When cesium strontium zinc sulfide (Cs2SrZn2S4) [C2/m] is calculated with r²SCAN, the electron effective mass is 0.31 m_0.
We ran r²SCAN on CsHSe [P2_1/m] and found that its electron effective mass is 0.38 m_0.